Simulation summary

crystal, symmetry, case, theory, remark, result, measured
TiMnFe4, F-43m, -, optB88-vdW, -, mean density of states in a window of roughly ±0.4 eV centred on EF 1.054 states/eV per atom; near-EF spin polarization 7.58 %; largest local spin magnetic moment μ_spin 3.177 Bohr magnetons, -
Al₂Ba₃O₆, "I4/mmm, no. 139", -, r2SCAN, -, calculated electronic band gap 1.9 eV, -
In2Sb2S3Te3, R3m, -, rVV10, -, elastic stiffness coefficient c33 42.83 GPa; elastic stiffness coefficient c44 8.11 GPa; Poisson's ratio (Hill) 0.370, -
PdCoSi (100) surface, "P4/nmm, no. 129", thickness t = 10.5 Å, PET-OMat-S (machine-learned potential), -, E_surf 1.8 J/m^2, -
MgIrZn, Imma, -, SevenNet-0 (machine-learned potential), -, formation energy -0.4 eV per atom, -
InRuZr, -, "(010)-oriented slab, ~12 Å thick ({001} of the parent tetragonal lattice)", HSE12s, -, mean density of states in a window of roughly ±0.2 eV centred on EF 0.710 states/eV per atom, -
Ag2Cu3Al2, R3m, -, r2SCAN+D3(BJ)-ATM, -, mean density of states in a window of roughly ±0.4 eV centred on EF 0.293 states/eV per atom, -
K2Pd3Te4, Fmmm, -, HSE06, -, calculated Eg^dir 1.027 eV, -
YLu3S4Te2, C2, -, HSE06, -, calculated electronic band gap 2.5 eV, -
InPt₂Sc (110) surface, "P4/mmm, no. 123", thickness t = 21.9 Å, r2SCAN, -, calculated electronic band gap 0.0 eV, -
TiCu3Ag5, Imm2, -, HSE06, -, calculated electronic band gap 0.0 eV, -
IrIn3, Pnma, "(110) surface, 11.1 Å film", r2SCAN, -, vacuum work function 4.2 eV, -
Ga₃In₃Se₄Te₂, "Cm, no. 8", "free-standing 2D crystal, 1-layer slab", r2SCAN+D3(BJ), -, orientationally averaged effective hole mass (harmonic average) 0.287 mₑ, -
Zn₆Ni₅Ir (010) surface, "Cmmm, no. 65", thickness t = 12.2 Å, r2SCAN, -, mean density of states in a window of roughly ±0.2 eV centred on EF 0.434 states/eV per atom, -
Al₂GaV₅ (100) surface, "I4/mmm, no. 139", thickness t = 5.5 Å, BEEF-vdW, -, mean density of states in a window of roughly ±0.2 eV centred on EF 0.976 states/eV per atom, -
SnLaMg, "P4/nmm, no. 129", -, PBEsol, -, mean density of states in a window of roughly ±0.4 eV centred on EF 0.732 states/eV per atom, -
monoclinic CoSb2, P21/c, -, r2SCAN, -, formation energy -0.1 eV per atom, "formation enthalpy -54 kJ/mol, or -0.187 eV/atom (298 K)"
Mn₃Nb₂Ge, "R3̄m, no. 166", "neutral V_Ge, 24-atom supercell", mBEEF, -, mean density of states in a window of roughly ±0.4 eV centred on EF 0.952 states/eV per atom; near-EF spin polarization -15.95 %; largest local spin magnetic moment μ_spin 2.846 Bohr magnetons, -
Al₃AgNi₂, "P4/mmm, no. 123", -, r2SCAN, -, mean density of states in a window of roughly ±0.4 eV centred on EF 0.317 states/eV per atom; shear modulus (VRH average) 60.97 GPa; aggregate Young's modulus Y (VRH) 160.0 GPa; elastic stiffness coefficient c11 219.3 GPa; elastic stiffness coefficient c12 106.0 GPa; elastic stiffness coefficient c13 123.0 GPa, -
Cs2RbCrF6, Fm-3m, -, r2SCAN+rVV10, -, largest local spin magnetic moment μ_spin 2.545 Bohr magnetons, -
InLaMgSr, "P4mm, no. 99", -, PBEsol, -, elastic stiffness coefficient c13 28.94 GPa; elastic stiffness coefficient c33 41.49 GPa; elastic stiffness coefficient c44 28.28 GPa; Poisson's ratio (Hill) 0.282; longitudinal sound velocity vl (polycrystalline) 3.403 km/s; transverse elastic wave velocity in the polycrystal 1.875 km/s, -
Ba3Al2GeSi, -, "(100) film, about 11 Å thick (on the ordered crystal's own axes), with Zn for the outermost Al", r2SCAN, -, vacuum work function 2.7 eV, -
ordered WSnS₃.₅Se₀.₅, "Cm, no. 8", "neutral Sn_W, 36-atom supercell, elemental reference states", HSE06, doubtful: it includes the strain energy of another functional's geometry, energy of formation 0.3 eV, -
Ta3V3Rh2, R32, -, optB88-vdW, "doubtful: the average over energy may be far from the value at the Fermi level itself, and can even change the other way", mean density of states in a window of roughly ±0.4 eV centred on EF 0.939 states/eV per atom, -
Bi₄Au₂Rh, "C2/m, no. 12", -, MS-PBEl, -, mean density of states in a window of roughly ±0.4 eV centred on EF 0.459 states/eV per atom, -
NbMoVS₆, -, free-standing 2D crystal, HSE06, -, E_vac − E_VBM 6.3 eV, -
Cs3RbAg2Bi2, Pm, "K substituting for Cs (site 1 of 3), 5.56% K", HSE06, -, calculated largest gap near EF 1.222 eV; calculated E_gap (HOMO-LUMO) 1.222 eV, -
YPdAl5, P4/mmm, "In substituting for Pd, 1 in 4", r2SCAN, -, substitution energy 4.1 eV, -
Ni₈Co₃Fe, "P3̄1m, no. 162", -, WC, -, net magnetic moment μ 1.1 μB/atom, -
GaIr₂, "P2/m, no. 10", "Pd_Ir (next to 6 Ga and 7 Ir), 1 out of 16", r2SCAN+rVV10, -, substitution energy -0.4 eV, -
In₂Zn₃Ge₃N₈, "Cmm2, no. 35", "neutral V_Zn (2-fold site), 32-atom supercell", EV93, "doubtful: the cell, or its vacuum, may be too small for this result", mean density of states in a window of roughly ±0.4 eV centred on EF 0.069 states/eV per atom, -
Cu₉Ag (101) surface, "P4/mmm, no. 123", thickness t = 7.7 Å, r2SCAN, "doubtful: the k-mesh, or the interpolation on it, may be too coarse", mean density of states in a window of roughly ±0.2 eV centred on EF 0.302 states/eV per atom, -